Simulation summary

Q: What does ωB97M-V//ωB97X-D3(BJ) give for the gas-phase dissociation CoCp(CO)(CNMe)⁺ → CoCp(CNMe)⁺ + CO (CNMe: methyl isocyanide) (remark: not checked against measurements; far from the other functionals; the double hybrid and the other functionals disagree)?
A: The dissociation energy at 0 K is 1.18 eV.

Q: What does ωB97M-V//ωB97X-D3(BJ) give for the gas-phase dissociation CrCp(NH2)⁻ → Cr(NH2)⁻ + Cp (remark: not checked against measurements)?
A: The dissociation energy at 0 K is 3.14 eV.

Task: estimate the ωB97M-V//ωB97X-D3(BJ) result for the gas-phase dissociation ScCl2(NHtBu)⁻ → ScCl(NHtBu)⁻ (rearranged) + Cl (remark: not checked against measurements).
Answer: dissociation energy at 0 K 5.48 eV

Task: estimate the ωB97M-V//ωB97X-D3(BJ) result for the gas-phase dissociation ScH(OiPr)2⁺ (rearranged) → Sc(OiPr)2 + H⁺ (remark: not checked against measurements).
Answer: dissociation energy at 0 K 9.27 eV